DFT results

compound & symmetry & case & theory & result \\
\hline
GeBN2Cl & P1 & - & r2SCAN+rVV10 & calculated band-gap energy 2.4 eV \\
rubidium nitride RbN & C2/m & - & r2SCAN+rVV10 & cell volume per atom 36 Å³/atom \\
K2Cd4MnO4(ClO4)(OH)8 & P21 & - & r2SCAN & magnetic moment 0.0 μ_B/atom \\
yttrium nickel sulfide Y$_2$Ni$_2$S$_5$ & R32 & - & r2SCAN+rVV10 & formation energy -1.5 eV per atom \\
MnGe & P6/mmm & - & r2SCAN+DMFT at 600 K with a fixed double counting & smaller of the magnetic-ion shares of the valence and conduction band edge states in DMFT, taken as 0 when no gap exists or a wide band sets it 0.00 % \\
AlSbSiO$_6$ & P4$_2$nm & - & r2SCAN+rVV10 & calculated band-gap energy 3.5 eV \\
chromium titanium molybdenum oxide CrTiMoO$_6$ & P2$_1$/c & - & r2SCAN+U & formation energy -2.5 eV per atom \\
titanium carbide TiC$_6$ & R$\bar{3}$m & u: 5.4, j: 0.2, double counting: fixed, bands: pbesol, kelvin: 600 & PBEsol+DMFT at 600 K with U = 5.4 eV, J = 0.2 eV and a fixed double counting & smaller of the magnetic-ion shares of the valence and conduction band edge states in DMFT, taken as 0 when no gap exists or a wide band sets it 0.00 % \\
strontium yttrium oxide SrYO$_2$ & P2$_1$/m & - & r2SCAN & formation energy -3.0 eV per atom \\
calcium ruthenium selenide CaRu$_2$Se$_5$ & P2$_1$/m & - & r2SCAN & ρ 6.14 g/cc; energy relative to competing phases 310 meV per atom; crystal binding energy relative to isolated atoms 4.08 eV per atom; density of states at the Fermi energy 0.47 per eV per atom \\
ordered MgTe$_{0.8}$S$_{0.2}$ & R3m & - & r2SCAN+rVV10 & magnetic moment 0.0 μ_B/atom \\
cobalt gold oxide CoAuO$_2$ & R$\bar{3}$m & - & r2SCAN & ρ 10.92 g/cc; energy relative to competing phases -69 meV per atom; crystal binding energy relative to isolated atoms 4.38 eV per atom \\